{"formula": "ScMg2Ga3", "sg": "P4/mmm, tetragonal", "xc": "r2SCAN", "unscreened plasma energy of free electrons [eV]": 6.14, "least unscreened plasma energy over polarisations [eV]": 5.41, "lowest plasmon [eV]": 13.71, "plasmonic quality −ε1/ε2 at 633 nm": 0.50, "sunlight absorbed by an opaque piece [%]": 28, "daylight through a 10 nm film [%]": 17}
{"formula": "SrLaZnGa", "sg": "F-43m, cubic", "xc": "r2SCAN", "unscreened plasma energy of free electrons [eV]": 3.13, "lowest plasmon [eV]": 10.97, "plasmonic quality −ε1/ε2 at 633 nm": 0.22, "sunlight absorbed by an opaque piece [%]": 38, "daylight through a 10 nm film [%]": 21, "mean interband ε2 from 800 to 2500 nm": 35}
{"formula": "Mg4Ga2Sn3", "sg": "P-1", "xc": "r2SCAN", "unscreened plasma energy of free electrons [eV]": 7.19, "least unscreened plasma energy over polarisations [eV]": 5.95, "lowest plasmon [eV]": 13.01, "plasmonic quality −ε1/ε2 at 633 nm": 1.0, "sunlight absorbed by an opaque piece [%]": 22, "daylight through a 10 nm film [%]": 22}
{"formula": "Y2NiAl4Ge2", "sg": "I4/mmm, tetragonal", "xc": "r2SCAN", "unscreened plasma energy of free electrons [eV]": 3.82, "least unscreened plasma energy over polarisations [eV]": 1.88, "lowest plasmon [eV]": 15.77, "sunlight absorbed by an opaque piece [%]": 48, "daylight through a 10 nm film [%]": 25, "width of hyperbolic range [eV]": 0.26}
{"formula": "LiAuSn", "sg": "P63/mmc, hexagonal", "xc": "r2SCAN", "unscreened plasma energy of free electrons [eV]": 6.49, "least unscreened plasma energy over polarisations [eV]": 5.65, "plasmonic quality −ε1/ε2 at 633 nm": 0.40, "sunlight absorbed by an opaque piece [%]": 30, "daylight through a 10 nm film [%]": 20, "mean interband ε2 from 800 to 2500 nm": 29}
{"formula": "BaAl4", "sg": "I4/mmm, tetragonal", "xc": "r2SCAN", "unscreened plasma energy of free electrons [eV]": 3.94, "least unscreened plasma energy over polarisations [eV]": 2.26, "lowest plasmon [eV]": 11.87, "sunlight absorbed by an opaque piece [%]": 40, "daylight through a 10 nm film [%]": 13, "width of hyperbolic range [eV]": 0.12}
{"formula": "IrZn4Ga", "sg": "C2/c, monoclinic", "xc": "r2SCAN", "unscreened plasma energy of free electrons [eV]": 2.81, "least unscreened plasma energy over polarisations [eV]": 2.57, "lowest plasmon [eV]": 14.92, "sunlight absorbed by an opaque piece [%]": 43, "daylight through a 10 nm film [%]": 16, "width of hyperbolic range [eV]": 0.00}
{"formula": "ScCo2AlC", "sg": "Cmcm, orthorhombic", "xc": "r2SCAN", "unscreened plasma energy of free electrons [eV]": 3.25, "least unscreened plasma energy over polarisations [eV]": 2.79, "lowest plasmon [eV]": 17.75, "sunlight absorbed by an opaque piece [%]": 47, "daylight through a 10 nm film [%]": 25, "width of hyperbolic range [eV]": 0.00}
{"formula": "TiTaGe2As2", "sg": "P4mm, tetragonal", "xc": "r2SCAN", "unscreened plasma energy of free electrons [eV]": 3.52, "least unscreened plasma energy over polarisations [eV]": 1.87, "lowest plasmon [eV]": 19.48, "sunlight absorbed by an opaque piece [%]": 51, "daylight through a 10 nm film [%]": 20, "width of hyperbolic range [eV]": 0.00}
{"formula": "In3SnO6", "sg": "R-3, rhombohedral", "xc": "r2SCAN", "unscreened plasma energy of free electrons [eV]": 3.54, "least unscreened plasma energy over polarisations [eV]": 3.46, "lowest plasmon [eV]": 1.80, "interband onset [eV]": 4.91, "width of clear window above plasmon [eV]": 3.11, "sunlight absorbed by an opaque piece [%]": 55}
{"formula": "Na3PtH4", "sg": "Cmcm, orthorhombic", "xc": "r2SCAN", "unscreened plasma energy of free electrons [eV]": 3.11, "least unscreened plasma energy over polarisations [eV]": 1.39, "lowest plasmon [eV]": 3.25, "width of clear window above plasmon [eV]": 2.84, "plasmonic quality −ε1/ε2 at 633 nm": 0.15, "sunlight absorbed by an opaque piece [%]": 61}
{"formula": "Sr2CaLaTe4", "sg": "P2/m", "xc": "r²SCAN+rVV10", "unscreened plasma energy of free electrons [eV]": 2.85, "least unscreened plasma energy over polarisations [eV]": 2.69, "lowest plasmon [eV]": 1.11, "interband onset [eV]": 0.76, "width of clear window above plasmon [eV]": 0.06, "sunlight absorbed by an opaque piece [%]": 76}